| crystal | space group | case | functional | remark | result |
|---|---|---|---|---|---|
| 4H-SiC | - | vanadium on the Si site complexed with an interstitial F atom, 4H polytype, charge -1, spin 1/2, on the hexagonal site of Si, about Cs symmetry, nucleus: Si with 4 C at 1.89 to 1.91 Å, 3.11 Å from the atom with the most spin, mean of 2 alike | r2SCAN on HSE06 geometries | - | spin-up minus spin-down electron count in the atom's Voronoi cell 0.005 electrons |
| ordered Hf0.5Zr0.5O2 | Pc, monoclinic | La on the Hf site complexed with Ta on the Hf site, polar orthorhombic phase, Hf and Zr in alternate (001) planes, charge -1, spin 1/2, about C1 symmetry, nucleus: Ta with 7 O at 1.97 to 2.32 Å, part of the defect and with the most spin | DD-PBE0 on HSE06 geometries | - | spin-up minus spin-down electron count in the atom's Voronoi cell 0.659 electrons |
| cubic Y2O3 | Ia-3 | Zr on Y's site next to interstitial H, charge -1, spin 1/2, on the Y site with 6 O at a mean 2.28 Å, about C1 symmetry, nucleus: Y with 6 O at 2.25 to 2.36 Å, 3.78 Å from the atom with the most spin | r2SCAN on HSE06 geometries | - | spin-up minus spin-down electron count in the atom's Voronoi cell 0.064 electrons |
| orthorhombic Si2N2O | Cmc2_1, orthorhombic | Al on the Si site complexed with an O antisite on the N site, charge +1, spin 1/2, about C1 symmetry, nucleus: Si with 1 O at 1.61 Å and 3 N at 1.70 to 1.78 Å, 1.78 Å from the atom with the most spin | PBEsol on HSE06 geometries | - | spin-up minus spin-down electron count in the atom's Voronoi cell -0.001 electrons |
| hexagonal La2O3 | P-3m1, trigonal | Hf on the La site complexed with a La-site vacancy, charge +1, spin 1/2, about C1 symmetry, nucleus: La with 7 O at 2.26 to 2.81 Å, 3.35 Å from the atom with the most spin | PBEsol on HSE06 geometries | a lower, rearranged state exists | spin-up minus spin-down electron count in the atom's Voronoi cell 0.007 electrons |
| zinc-blende GaAs | F-43m, cubic | Se on the As site complexed with an interstitial H atom, charge +1, spin 1/2, about C3v symmetry, nucleus: Se with 1 H at 1.76 Å and 3 Ga at 2.52 to 2.53 Å, part of the defect and with the most spin | PBEsol on HSE06 geometries | this charge is never the stable one | spin-up minus spin-down electron count in the atom's Voronoi cell 0.313 electrons |
| wurtzite AlN | P63mc | C on N's site next to Zr on Al's site, charge -1, spin 1/2, about Cs symmetry, nucleus: C with 3 Al at 1.89 to 1.91 Å and 1 Zr at 2.14 Å, part of the defect, 2.14 Å from the atom with the most spin | r2SCAN on HSE06 geometries | - | spin-up minus spin-down electron count in the atom's Voronoi cell 0.023 electrons |
| anatase (TiO2) | - | Co on the Ti site, charge +1, spin 1, about Cs symmetry, nucleus: Ti with 6 O at 1.94 to 2.00 Å, 3.01 Å from the atom with the most spin | DFT-HSE06 | a lower, rearranged state exists | spin-up minus spin-down electron count in the atom's Voronoi cell 0.002 electrons; PAW-sphere s spin population of the atom 0.001 electrons; p contribution to the site's PAW-sphere spin magnetisation 0.001 electrons; d-projected spin magnetization within the atom's PAW sphere 0.001 electrons |
| cubic C | Fd-3m, cubic | Hg substitutional, charge -1, spin 1/2, about C3v symmetry, nucleus: C with 4 C at 1.52 to 1.55 Å, 2.28 Å from the atom with the most spin, mean of 3 alike | r2SCAN on HSE06 geometries | - | spin-up minus spin-down electron count in the atom's Voronoi cell 0.033 electrons |
| corundum (Al2O3) | - | Zr on the Al site complexed with an interstitial H atom, charge -2, spin 1, about C3 symmetry, nucleus: Al with 6 O at 1.84 to 1.98 Å, 4.77 Å from the atom with the most spin, mean of 3 alike | PBEsol on HSE06 geometries | not a gapped ground state in this method | spin-up minus spin-down electron count in the atom's Voronoi cell 0.004 electrons |
| HfSiO4 | I41/amd | Co on Hf's site, charge -2, spin 3/2, about Cs symmetry, nucleus: Si with 4 O at 1.60 to 1.63 Å, 3.49 Å from the atom with the most spin | DFT-HSE06 | - | spin-up minus spin-down electron count in the atom's Voronoi cell 0.003 electrons; PAW-sphere s spin population of the atom 0.001 electrons; p contribution to the site's PAW-sphere spin magnetisation 0.002 electrons; d-projected spin magnetization within the atom's PAW sphere 0.001 electrons |
| hexagonal GaN | - | Fe on the Ga site complexed with Sn on the Ga site, charge +1, spin 5/2, about Cs symmetry, nucleus: Ga with 4 N at 1.92 to 1.97 Å, 3.23 Å from the atom with the most spin, mean of 2 alike | DD-PBE0 on HSE06 geometries | - | spin-up minus spin-down electron count in the atom's Voronoi cell 0.011 electrons |
| monoclinic HfO2 | - | W on the Hf site complexed with an interstitial H atom, charge +1, spin 1, about C1 symmetry, nucleus: Hf with 7 O at 2.03 to 2.27 Å, 3.45 Å from the atom with the most spin | PBEsol on HSE06 geometries | - | spin-up minus spin-down electron count in the atom's Voronoi cell 0.006 electrons |
| diamond cubic Si | - | Au substitutional complexed with a Se substitutional, charge +1, spin 1, about C3v symmetry, nucleus: Si with 4 Si at 2.35 to 2.36 Å, 7.71 Å from the atom with the most spin, mean of 6 alike | DFT-HSE06 | the ground state is unsure | spin-up minus spin-down electron count in the atom's Voronoi cell 0.015 electrons; PAW-sphere s spin population of the atom 0.001 electrons; p contribution to the site's PAW-sphere spin magnetisation 0.006 electrons; d-projected spin magnetization within the atom's PAW sphere 0.001 electrons |
| m-ZrO2 | - | Ir on the Zr site, charge +2, spin 3/2, about C1 symmetry, nucleus: Zr with 7 O at 2.03 to 2.42 Å, 3.4 Å from the atom with the most spin | DD-PBE0 on HSE06 geometries | - | spin-up minus spin-down electron count in the atom's Voronoi cell 0.004 electrons |
| β-Si3N4 | - | interstitial Ag atom, charge 0, spin 1/2, about C3h symmetry, nucleus: Si with 4 N at 1.72 to 1.77 Å, 2.71 Å from the atom with the most spin, mean of 3 alike | r2SCAN on HSE06 geometries | - | spin-up minus spin-down electron count in the atom's Voronoi cell 0.016 electrons |
| tetragonal TiSrO3 | - | Pt on the Ti site, charge -1, spin 1/2, about C1 symmetry, nucleus: Pt with 6 O at 2.00 to 2.17 Å, part of the defect and with the most spin | PBEsol on HSE06 geometries | some of the distortion may be the host's own | spin-up minus spin-down electron count in the atom's Voronoi cell 0.491 electrons |
| α-Ge | - | interstitial Mn atom, at the measured lattice, charge +1, spin 2, about C3v symmetry, nucleus: Ge with 4 Ge at 2.44 to 2.45 Å, 6.32 Å from the atom with the most spin, mean of 6 alike | r2SCAN on HSE06 geometries | - | spin-up minus spin-down electron count in the atom's Voronoi cell -0.003 electrons |
| 3C-GaP | - | Sn on the P site, charge 0, spin 1/2, about C1 symmetry, nucleus: P with 4 Ga at 2.36 to 2.38 Å, 3.82 Å from the atom with the most spin | r2SCAN on HSE06 geometries | - | spin-up minus spin-down electron count in the atom's Voronoi cell 0.054 electrons |
| zinc-blende Si0.5Ge0.5 | - | Nb on the Si site, an ordered alloy, charge 0, spin 1/2, about D2d symmetry, nucleus: Si with 4 Ge at 2.40 Å, 3.95 Å from the atom with the most spin, mean of 4 alike | DFT-HSE06 | - | spin-up minus spin-down electron count in the atom's Voronoi cell -0.002 electrons; p contribution to the site's PAW-sphere spin magnetisation -0.001 electrons |
| cubic In2O3 | - | Mo on the In site complexed with N on the O site, charge +1, spin 1/2, on the In site with 6 O at a mean 2.19 Å, about C1 symmetry, nucleus: Mo with 1 N at 1.76 Å and 5 O at 1.99 to 2.21 Å, part of the defect and with the most spin | PBEsol on HSE06 geometries | not a gapped ground state in this method | spin-up minus spin-down electron count in the atom's Voronoi cell 0.606 electrons |
| low quartz (SiO2) | - | Cd on the Si site, charge +1, spin 3/2, about C1 symmetry, nucleus: Si with 4 O at 1.59 to 1.66 Å, 3.78 Å from the atom with the most spin | DFT-HSE06 | a lower, rearranged state exists | spin-up minus spin-down electron count in the atom's Voronoi cell -0.010 electrons; PAW-sphere s spin population of the atom -0.004 electrons; p contribution to the site's PAW-sphere spin magnetisation -0.010 electrons |
| zinc-blende InP | F-43m, cubic | C on the P site complexed with C on the P site, charge +1, spin 1/2, about Cs symmetry, nucleus: P with 4 In at 2.54 to 2.60 Å, 2.56 Å from the atom with the most spin, mean of 2 alike | DD-PBE0 on HSE06 geometries | this charge is never the stable one | spin-up minus spin-down electron count in the atom's Voronoi cell 0.047 electrons |
| cassiterite (SnO2) | - | Pt on the Sn site, charge +1, spin 1/2, about D2h symmetry, nucleus: Sn with 6 O at 2.06 to 2.11 Å, 3.73 Å from the atom with the most spin, mean of 4 alike | DFT-HSE06 | - | spin-up minus spin-down electron count in the atom's Voronoi cell 0.000 electrons |